DFT results

Crystal; Space group; Case; Method; Ionization potential [eV]
VIrSr2O6(100) surface; I4/m, tetragonal; -; r2SCAN+U; 4.7
N3SO2F(010) surface; Cc, monoclinic; -; r2SCAN+rVV10; 8.3
AlGa2AuAs2Te2(001) surface; P-4m2, tetragonal; -; r2SCAN+rVV10; 5.2
Ta3BiO9(10-2) surface; P21/m, monoclinic; -; r2SCAN meta-GGA; 6.9
Al2BiS4(100) surface; P4/nnc, tetragonal; -; r2SCAN meta-GGA; 6.6
Al3PdF12(011) surface; P-1, triclinic; -; r2SCAN meta-GGA; 9.9
PbBa3O5(101) surface; P4/ncc, tetragonal; -; r2SCAN+rVV10; 4.2
RbPaO3; Pm-3m; (001) surface; r2SCAN+rVV10; 4.3
Y2O2Te(001) surface; I4/mmm, tetragonal; -; r2SCAN meta-GGA; 6.2
CuInTe2; P41212; (100) surface; r2SCAN+rVV10; 4.9
Sn2CdBeAs4(102) surface; I-42m, tetragonal; -; r2SCAN+rVV10; 5.2
PbCaTe2(100) surface; I41/amd, tetragonal; -; r2SCAN+rVV10; 4.8